Simulation summary

## Cd2ZnCl6 in P-3m1, +4.5% uniaxial strain along [11-20]
r2SCAN+D3(BJ) results
atomic volume: 23.7 Å³/atom